{"formula": "hydroxylated (-111) surface of monoclinic ZrO2 with 4.5 bridging OH groups per nm²", "case": "surface Zr atom (bonded to 6 O, and to O of the adsorbate; 1.7 Å below the adsorbate-free surface's top heavy atom) beside intact adsorbed iPrOH, adsorbed at a surface density of 0.75 × 10¹⁴ per cm²", "xc": "r²SCAN ΔSCF on r²SCAN+rVV10 geometries", "remark": "its lab check passed, but had no case like this; a bond of the surface opens; less sure for a transition metal in a compound", "Zr 3d5/2 relative binding energy (substrate line set to zero) [eV]": 0.05, "Zr 3d5/2 initial-state shift vs. the substrate line [eV]": -0.02, "final-state contribution to the Zr 3d5/2 core-level shift relative to the substrate peak [eV]": 0.07}